{"formula": "Mg3Pd4Ga4", "sg": "Immm, no. 71", "xc": "r²SCAN", "product of resistivity and electron mean free path along the least favourable axis [×10⁻¹⁶ Ω m²]": 16.7}
{"formula": "BaPdZn3", "sg": "Cmcm, no. 63", "xc": "r²SCAN", "product of resistivity and electron mean free path along the least favourable axis [×10⁻¹⁶ Ω m²]": 30.9}
{"formula": "LaAgAs", "sg": "P63/mmc, no. 194", "xc": "r²SCAN", "product of resistivity and electron mean free path along the least favourable axis [×10⁻¹⁶ Ω m²]": 25.0, "spin polarization of the current [%]": 11}
{"formula": "Fe2Rh3Cu", "sg": "P4/mmm, no. 123", "xc": "r²SCAN", "product of resistivity and electron mean free path along the least favourable axis [×10⁻¹⁶ Ω m²]": 16.4, "spin polarization of the current [%]": 54}
{"formula": "La2Ge2Se", "sg": "R-3m, no. 166", "xc": "r2SCAN+rVV10", "product of resistivity and electron mean free path along the least favourable axis [×10⁻¹⁶ Ω m²]": 67.7}
{"formula": "ScPtP", "sg": "P-62m, no. 189", "xc": "r²SCAN", "product of resistivity and electron mean free path along the least favourable axis [×10⁻¹⁶ Ω m²]": 94.2}
{"formula": "Sr2Zn3Ga4Sn", "sg": "P-4m2", "xc": "r²SCAN", "product of resistivity and electron mean free path along the least favourable axis [×10⁻¹⁶ Ω m²]": 56.4}
{"formula": "nickel(III) sulfide", "sg": "R-3, no. 148", "xc": "r²SCAN", "product of resistivity and electron mean free path along the least favourable axis [×10⁻¹⁶ Ω m²]": 50.3, "spin polarization of the current [%]": 55}
{"formula": "Sc4GeSbTe2", "sg": "P2/m, no. 10", "xc": "r²SCAN", "product of resistivity and electron mean free path along the least favourable axis [×10⁻¹⁶ Ω m²]": 28.3}
{"formula": "MgIr2Sn", "sg": "P4/mmm, no. 123", "xc": "r²SCAN", "product of resistivity and electron mean free path along the least favourable axis [×10⁻¹⁶ Ω m²]": 32.8}
{"formula": "m-Ni4B3", "xc": "r²SCAN", "product of resistivity and electron mean free path along the least favourable axis [×10⁻¹⁶ Ω m²]": 19.4}
{"formula": "BaRh3Si2", "sg": "P6/mmm, no. 191", "xc": "r²SCAN", "product of resistivity and electron mean free path along the least favourable axis [×10⁻¹⁶ Ω m²]": 50.1}
{"formula": "NaLiCrCl6", "sg": "P312", "xc": "r2SCAN+U", "product of resistivity and electron mean free path along the least favourable axis [×10⁻¹⁶ Ω m²]": 101, "spin polarization of the current [%]": 100}
{"formula": "Co3Cu2Al8", "sg": "Cmmm, no. 65", "xc": "r²SCAN", "product of resistivity and electron mean free path along the least favourable axis [×10⁻¹⁶ Ω m²]": 19.1}
{"formula": "NiPd3Zn12", "sg": "P4/mmm, no. 123", "xc": "r²SCAN", "product of resistivity and electron mean free path along the least favourable axis [×10⁻¹⁶ Ω m²]": 8.84}
{"formula": "MgTi2Pt3", "sg": "P4/mmm, no. 123", "xc": "r²SCAN", "product of resistivity and electron mean free path along the least favourable axis [×10⁻¹⁶ Ω m²]": 12.7}
{"formula": "W2PdPt3", "sg": "Pmm2, no. 25", "xc": "r²SCAN", "product of resistivity and electron mean free path along the least favourable axis [×10⁻¹⁶ Ω m²]": 23.2}
{"formula": "Y5Cu3", "sg": "P-1, no. 2", "xc": "r²SCAN", "product of resistivity and electron mean free path along the least favourable axis [×10⁻¹⁶ Ω m²]": 40.9, "spin polarization of the current [%]": -10}
{"formula": "CaMnPdAs2", "sg": "I-4m2, no. 119", "xc": "r²SCAN", "product of resistivity and electron mean free path along the least favourable axis [×10⁻¹⁶ Ω m²]": 21.9, "spin polarization of the current [%]": 47}
{"formula": "MgZnGa14", "sg": "Cmmm", "xc": "r²SCAN", "product of resistivity and electron mean free path along the least favourable axis [×10⁻¹⁶ Ω m²]": 9.25}
{"formula": "La8Mg2In", "sg": "C2/m, no. 12", "xc": "r²SCAN", "product of resistivity and electron mean free path along the least favourable axis [×10⁻¹⁶ Ω m²]": 32.7}
{"formula": "BaPd6Ge4", "sg": "P-6m2", "xc": "r²SCAN", "product of resistivity and electron mean free path along the least favourable axis [×10⁻¹⁶ Ω m²]": 29.4}
{"formula": "Cu2Au8Al", "sg": "C2/m, no. 12", "xc": "r²SCAN", "product of resistivity and electron mean free path along the least favourable axis [×10⁻¹⁶ Ω m²]": 11.6}
{"formula": "PuPd2Si2", "sg": "I4/mmm, no. 139", "xc": "r²SCAN", "product of resistivity and electron mean free path along the least favourable axis [×10⁻¹⁶ Ω m²]": 15.5}
{"formula": "VPd2Pt9", "sg": "P4/mmm", "xc": "r²SCAN", "product of resistivity and electron mean free path along the least favourable axis [×10⁻¹⁶ Ω m²]": 11.1, "spin polarization of the current [%]": 3}
{"formula": "RuBiAsO", "sg": "P4/nmm, no. 129", "xc": "r²SCAN", "product of resistivity and electron mean free path along the least favourable axis [×10⁻¹⁶ Ω m²]": 116}
{"formula": "Mg3Ir4Al7", "sg": "C2/m", "xc": "r²SCAN", "product of resistivity and electron mean free path along the least favourable axis [×10⁻¹⁶ Ω m²]": 50.8}
{"formula": "Nd5Sb3", "sg": "P63/mcm, no. 193", "xc": "r2SCAN+rVV10", "product of resistivity and electron mean free path along the least favourable axis [×10⁻¹⁶ Ω m²]": 35.3}
{"formula": "Sr4AuGa", "sg": "P4/mmm, no. 123", "xc": "r2SCAN+rVV10", "product of resistivity and electron mean free path along the least favourable axis [×10⁻¹⁶ Ω m²]": 63.3}
{"formula": "La5Zn", "sg": "P4/mmm, no. 123", "xc": "r²SCAN", "product of resistivity and electron mean free path along the least favourable axis [×10⁻¹⁶ Ω m²]": 36.1}
{"formula": "Mg2Zr2Pt3", "sg": "R3m, no. 160", "xc": "r²SCAN", "product of resistivity and electron mean free path along the least favourable axis [×10⁻¹⁶ Ω m²]": 94.5}
{"formula": "B", "sg": "P42/nnm", "xc": "r²SCAN", "product of resistivity and electron mean free path along the least favourable axis [×10⁻¹⁶ Ω m²]": 25.8}